First-principles data

| crystal | space group | case | theory | remark | result |
|---|---|---|---|---|---|
| CO-precovered Mo(321) (9.0 CO per nm²) with adsorbed N₂H₄ | - | A = 1.11 nm² | RPBE//rev-vdW-DF2 | the same calculation in rev-vdW-DF2 missed its lab check on clean surfaces; the layer rearranges into a lower form than its reference; the layer has a lower arrangement that the search missed; the search may have missed a lower arrangement of the layer | surface binding energy of the adsorbate, Eb (negative if bound) -1.26 eV |
| aqueous-phase rupture of the Si–O linkage by the HF₂⁻ ion in a silylated oxide or low-permittivity film modeled as the cluster Si(CH₂CH₂CF₃)(CH₃)₂-OSiH₃ | - | 3 extra explicit H2O, [etchant] = 1 M, associative pathway | LC-ωPBE-D3(BJ)/SMD//B3LYP-D4 | this method missed its lab check | relative Gibbs energy of the pre-reactive complex (25 °C, separated reactants as zero) 37.6 kJ mol⁻¹; Gibbs activation energy ΔG‡ of TS1 measured from the separate reactants (2 H transfers with formation of the Si-F bond, 25 °C) 93.0 kJ mol⁻¹; ΔG of the adduct intermediate with respect to the separate reactants at 25 °C 87.1 kJ mol⁻¹; Gibbs energy of the Si–O cleavage/H-transfer transition state TS2 at 25 °C relative to the reactants at infinite separation 90.2 kJ mol⁻¹; G_rel of the product complex (25 °C, reference: infinitely separated reactants) 38.5 kJ mol⁻¹ |
| F⁻-induced Si–Ge bond scission in the SiGe model cluster Si(OH)F₂-GeH₃ in water | - | 3 extra explicit H2O, [etchant] = 1 M, associative pathway | LC-ωPBE-D3(BJ)/SMD//B3LYP-D4 | this method missed its lab check; in ωB97M-V/SMD it lies below a neighboring minimum, so is no barrier from that side | ΔG_TS1 relative to the sum of the isolated reactants (Si–F bond making, T = 25 °C) 22.4 kJ mol⁻¹; ΔG(TS3, H transfer) vs. separated reactants at 25 °C 52.0 kJ mol⁻¹; fourth transition-state free energy with respect to infinitely separated reactants (hydrogen transfer, 25 °C) 55.7 kJ mol⁻¹ |
| Sc-substituted NiSi₂(111) (Si-terminated, one Si → Sc, site depth 3.0 Å) | - | - | RPBE on rescaled rev-vdW-DF2 geometries | the same calculation in rev-vdW-DF2 missed its lab check on pure metals | E_sub (Sc replacing Si, solid Sc and Si as references) -0.77 eV; solute segregation energy (zero at the corresponding site 4.6 Å deep, negative where this site is more stable) -0.28 eV |
| hydroxyl-terminated α-Al₂O₃(0001) (15.3 μ-OH/nm²) | - | band of the Hf-O stretch of O bonded to C and Hf (mixed with the motion of the slab's own bonds; skeletal bend at Al bonded to six O; 2 modes per cell) at the reacting site after the step O-H* + Hf(OMe)4 → O-Hf(OMe)3* + MeOH, simulation cell of 1.4 nm² | rev-vdW-DF2 | the product may have lower forms | average bond length for the stretching mode 2.009 Å |
| Ir-Al compound IrAl | Pm3̄m, no. 221 | tungsten atoms randomly occupying iridium lattice sites, concentration 6% on the iridium sublattice, 2.8 per 100 sites overall | LDA on PBEsol geometries | - | DOS at EF 0.18 states/(eV atom) |
| o-hafnium oxide | Pca2₁, no. 29 | C replacing O, charge +3, at a 4-fold site of O, C1 symmetry, atom: the defect's C, with 2 O and 3 Hf as neighbours | r2SCAN | - | on-site force constant along the stiffest axis (all other atoms fixed) 33.1 eV/Å²; on-site force constant along the intermediate principal axis (all other atoms fixed) 29.3 eV/Å²; minimum principal value of the onsite force-constant tensor Φii (all other atoms clamped) 11.1 eV/Å² |
| diamond-cubic germanium | Fd3̄m, no. 227 | complex formed by a H interstitial defect and a lattice vacancy, at the measured lattice, charge 0, spin 1/2, about Cs symmetry, nucleus: Ge with 3 Ge at 2.46 to 2.48 Å and 1 H at 2.75 Å, with the most spin | HSE06 | probably depends on the cell's size; sensitive to the k-mesh; rough, as it's sensitive to the k-mesh; the isotropic part lacks core polarization | smallest-magnitude principal value of the ⁷³Ge hyperfine tensor -153 MHz; ⁷³Ge principal hyperfine coupling constant of intermediate magnitude -154 MHz; largest-magnitude principal value of the ⁷³Ge hyperfine tensor -201 MHz |
| wurtzite beryllium oxide | P6₃mc, no. 186 | Be-site vacancy, spin magnetic moments of 3 and 2 μB in charge states +1 and 0, respectively | r2SCAN | such values missed their lab check | free-to-bound emission linewidth at 0 K (electron capture in charge state +1) 0.65 eV |
| amorphous 10:1:1 indium-gallium-zinc oxide | - | O atom (bonded to 4 In; 3.19 Å from the defect) at an O vacancy (charge 0; the missing O was bonded to 4 In; nearest metals In at 1.4 Å, In at 2.1 Å, In at 2.2 Å, In at 2.5 Å and In at 3.8 Å) | LAK on r²SCAN geometries | such values missed their lab check; a learned potential made the glass; it may ionize in a larger cell | electric quadrupole coupling constant C_Q of the O-17 nucleus 1.56 MHz |
| Hf(CpH)(NH2)Cl adsorbed on Hf/N-terminated HfN(100) | - | - | rev-vdW-DF2 | - | net atoms-in-molecules (AIM) charge of the adsorbate -0.68 e; work-function difference between the surface with and without the adsorbate, one adsorbate per 1.03 nm² 0.27 eV; harmonic ν_max of the adsorbate 3423 1/cm |
| baddeleyite (zirconia) | - | As replacing O, at the O site with 4 Zr neighbors (average distance 2.21 Å), spin moment 0 μB in the +3 charge state and 1 μB in the +2 charge state, with the +2 charge state in a metastable structure | HISS | it has rearranged away from the named sites; one charge is never the lowest (negative U); from an extrapolated curve; such barriers missed their lab check, and real ones can be far lower | classical barrier to electron trapping by the defect in charge state +3, from configuration-coordinate curves 0.01 eV; Marcus barrier for electron capture in charge state +3 0.00 eV |
| (0001) surface of β-Si₃N₄ covered with NH₂ (6.0 nm⁻²) and NH (6.0 nm⁻²) | - | reaction Si-N-H* + Ti(NMe2)4 → Si-N-Ti(NMe2)3* + HNMe2 (next cycle's ligand exchange; following N-H* + SiCl4 → N-SiCl3* + HCl and then N-SiCl3* + NH3 → N-SiCl2(NH2)* + HCl and then N-SiCl2(NH2)* + NH3 → N-SiCl(NH2)2* + HCl and then N-SiCl(NH2)2* + NH3 → N-Si(NH2)3* + HCl; the grafted Si is bonded to one NH of the surface), simulation cell of area 1.50 nm² | r²SCAN+rVV10 | charges from the smooth valence density | effective Bader charge at the TS geometry of the H atom taking part in the reaction 0.48 e; effective Bader charge at the TS geometry of the Ti atom taking part in the reaction 2.07 e |
| outward diffusion of H at the stepped Ru(10-15) surface | - | the most weakly bound atom of an adsorbed layer of 9.9 H atoms/nm² (10 per cell), with the others left on the surface, from its most stable site 2.15 to 4.3 Å deep to that up to 2.15 Å deep, no tunneling | r²SCAN+rVV10 + harmonic transition-state theory on rescaled rev-vdW-DF2 geometries and vibrations | not checked against measurements | lg(k/s⁻¹) at 200 °C 4.5; lg(k/s⁻¹) at 300 °C 6.0; lg(k/s⁻¹) at 400 °C 7.1 |
| gaseous Pd(NH2)(hfac) | - | name: amido(hexafluoroacetylacetonato)palladium | r²SCAN-D4//ωB97X-D3(BJ) | - | singlet-to-triplet electronic energy change 0.28 eV |
| the reactant complex of the gas-phase protolysis Hf(N(CH3)2)4 + N2H4 → Hf(N(CH3)2)3(NH2NH) + HN(CH3)2 | - | singlet | PW6B95-D3(BJ)//ωB97X-D3(BJ) | not checked against measurements | H − H(separated reactants) at 298 K -53.1 kJ mol⁻¹ |
| (111)-oriented polar orthorhombic Hf₀.₅Zr₀.₅O₂ (space group Pca2_1) between short-circuited (0001)-oriented ruthenium electrodes | - | 6 cation planes thick, ordered alloy, hcp Ru strained to fit the film, abrupt single-domain model, polarization counted from cubic fluorite, polarized from bottom to top, with one added O atom just under cation plane 3 from the bottom (by its place in the cubic fluorite), one per 45 Å², neutral cell | PBEsol on r²SCAN+rVV10 geometries | not checked against measurements; the defect may be spread over several sites; includes a change in the film far from the defect; includes a slide or shear of the stack; includes the electrode's rearranging | E_f of the added O vs. O₂ at 0 K (uncorrected) -1.80 eV |
| amorphous 1:1:2 indium-gallium-zinc oxide | - | O atom (bonded to 1 In, 1 Ga and 1 Zn; 2.51 Å from the defect) at an O vacancy holding one H (charge -1; as H on metal; the missing O was bonded to 1 In, 1 Ga and 1 Zn; nearest metals Ga at 1.7 Å, In at 2.2 Å, Zn at 2.4 Å, Zn at 3.1 Å and Zn at 3.2 Å) | r2SCAN | such values missed their lab check; a learned potential made the glass; it may ionize in a larger cell; metals trap two of the electrons, and in HSE06 such forms are almost never as stable as charge +1 | electric quadrupole coupling constant C_Q of the O-17 nucleus 5.15 MHz; electric-field-gradient (EFG) asymmetry η 0.24 |
| GaSb (F-43m) with Sn replacing 3.12% of the Ga atoms (5.5×10²⁰ cm⁻³) | - | periodically arranged neutral impurities, cell dimensions from r2SCAN+rVV10 for the undoped crystal, no spin-orbit interaction | LAK on r²SCAN geometries | not checked against measurements | number of delocalised electrons contributed per dopant 1 |
| GaAl3P4 | P-43m | Ba on Al's site, an ordered alloy | r2SCAN | - | closest barium–phosphorus distance, charge state 0 2.83 Å; barium displacement from the lattice site in the 0 charge state 0.51 Å; closest barium–phosphorus distance, charge state -1 2.88 Å; barium displacement from the lattice site in the -1 charge state 0.42 Å |
| OH-terminated Si(111) (one OH per top Si) with 7.8 OH per nm² replaced by F | - | removal of one surface atom as SiF(g), cell area 1.15 nm² | rev-vdW-DF2//r²SCAN+rVV10 | not checked against measurements; an upper bound | lowest removal energy found among the sites, with any ligands supplied by the surface 5.43 eV |
| aqueous cleavage of the Sn-O bond of Sn(OH)3-OZn(OH)(H2O)2 (a cluster model of an oxide of In, Ga, Zn or Sn, such as IGZO or ITO) by water | - | +3 explicit H2O, pure H2O, hydrolysis | LC-ωPBE-D3(BJ)/SMD//B3LYP-D4 | this method missed its lab check; includes the metal's uptake of water; the metal may hold too few waters; forms with a further bridge, which can be much lower, were left out | G_rel of the product complex (25 °C, reference: infinitely separated reactants) -74.6 kJ mol⁻¹ |
| zinc-blende gallium antimonide | - | Te replacing Sb, charge +1, atom: Sb with 4 Ga at 2.64 to 2.67 Å, 4.3 Å from the defect | r2SCAN | - | ground-state Bader charge of Sb -0.31 e; defect-induced change in the Bader charge on antimony 0.00 e |
| Mg/W co-substituted Pca2₁ ZrO₂ (Mg on 6.25% of cation sites, W on 6.25% of cation sites) | - | no applied stress, Zr₂₈Mg₂W₂O₆₄ quasirandom supercell (one configuration), homogeneous reversal via polar-spacer layer interchange | LDA | not checked against measurements | energy difference between the reversed and initial states at fixed dopant positions 4.5 meV per formula unit; switched charge density along c divided by two (Ps) 55.9 μC/cm² |
| amorphous 3:1:1 indium-gallium-zinc oxide | - | In atom (neighbours O at 2.01, 2.14, 2.15 and 2.28 Å; H at 1.75 Å; nearest metal Ga at 2.97 Å; 1.75 Å from the defect) at an O vacancy with one H 2.7 Å away (charge -1; as H on metal; the missing O was bonded to 4 In; the metals nearest to the vacant site are In at 1.9 Å, In at 2.3 Å, In at 2.6 Å, In at 2.7 Å and In at 2.8 Å) | LAK ΔSCF on r²SCAN geometries | not checked against measurements; a learned potential made the glass; it may ionize in a larger cell; metals trap two of the electrons, and in HSE06 such forms are almost never as stable as charge +1; without the cell's charged background, about 0.2 eV higher per unit of positive charge | In 3d BE shift vs. mean In BE of the defect-free film -0.33 eV |
| adsorbed F atom on suspended monolayer GeSe with the puckered, black-phosphorus-like structure | - | - | HSE06 | such sites, shapes and spins missed their lab check | F height above the top atomic layer in charge state 0 1.78 Å; atomic charge of F by Bader partitioning, total charge 0 -0.74 e; M_tot (spin only, q = -1) 0.0 μ_B; nearest-neighbor distance of the F atom (to Ge) in the -1 charge state 1.79 Å; F height above the top atomic layer in charge state -1 2.29 Å; atomic charge of F by Bader partitioning, total charge -1 -0.77 e |
| the reaction SiHCl3* → SiHCl2* + Cl* on Si-terminated PtSi(011) (axes b < a < c) precovered with 3.8 PF3 per nm² | - | 1.58 nm² cell | RPBE//rev-vdW-DF2 | the layer has a lower arrangement that the search missed; the barrier may be too high, as the path starts above the reactants' lowest state; the layer rearranges into a higher form than its reference, and a lower one may exist; the saddle is mainly another motion than the bond's breaking; the clean surface's value is doubtful | TS energy shift, covered minus clean surface, gas-referenced 0.89 eV |
| an O vacancy near the interface of amorphous Al2O3 on ZnO(11-20) | - | 2.3 Å into the ZnO from interface 1, at a site bonded to 4 Zn | HISS | one site in one model; the same calculation in HSE06 missed its lab check | +2/0 CTL relative to the ZnO VBM 2.85 eV |
| hydroxylated α-cristobalite SiO₂(101) (single silanols, 4.9 OH/nm²) | - | gain peak (mostly the rock of CH3 bonded to N) in the infrared difference spectrum (after less before, reacting groups only, field normal to the surface, 20 cm-1 line width) of the step O-SiMe3* + ZrCp(NMe2)3 → O-Zr(C5H5)(NMe2)2* + SiMe3(NMe2) (earlier: SiMe3(NMe2) binds at O-H and loses NMe2 as HNMe2), simulation cell of 1.6 nm² | r²SCAN+rVV10 | not checked against measurements; the product may have lower forms | per-cell gain in infrared absorption intensity, given as that of one equally tall line 15 km/mol |
| Ru-Al compound Ru₂Al₃ | I4/mmm, no. 139 | Pd in solid solution, rich limits from the elemental reference phases or the onset of spontaneous vacancy formation, neglecting secondary compound phases | PBEsol on r²SCAN geometries | the same calculation in r2SCAN missed its lab check; this route is in doubt | equilibrium Ea for Ru-vacancy-assisted diffusion from the ground-state site, Ru-rich 5.57 eV; activation energy for Al-vacancy-mediated diffusion at equilibrium under Ru-rich conditions, referenced to the most stable site 3.73 eV; activation energy for Ru-vacancy-mediated diffusion at equilibrium under Al-rich conditions, referenced to the most stable site 3.89 eV; equilibrium Ea for Al-vacancy-assisted diffusion from the ground-state site, Al-rich 7.65 eV |
| vapor-phase conversion of TaBr₅ and SiH₂I₂ into TaBr₄I and SiH₂BrI by exchange of ligands | - | - | CCSD(T)//ωB97X-D3(BJ) | not checked against measurements | ΔH of reaction at 298 K -1.2 kJ mol⁻¹ |
| gaseous IrCl(PF3)2 | - | name: chlorobis(trifluorophosphine)iridium | G0W0@ωB97X-D3(BJ)//ωB97X-D3(BJ) | not checked against measurements | vertical ionization energy from occupied level 7 (counted from the HOMO, degenerate levels as one) 13.2 eV; vertical ionization energy from occupied level 8 (counted from the HOMO, degenerate levels as one) 14.9 eV; vertical ionization energy from occupied level 9 (counted from the HOMO, degenerate levels as one) 15.7 eV; vertical ionization energy from occupied level 10 (counted from the HOMO, degenerate levels as one) 16.5 eV; vertical ionization energy from occupied level 11 (counted from the HOMO, degenerate levels as one) 17.0 eV; vertical ionization energy from occupied level 12 (counted from the HOMO, degenerate levels as one) 18.2 eV |